Calculated properties

[Boltzmann equation in the hybrid HSE06] Ca2LaAuF8 in I4/mmm, temperature: 300: mean width of the phonons, as a share of their frequency, at 300 K by the Boltzmann equation in HSE06 = 10.70 %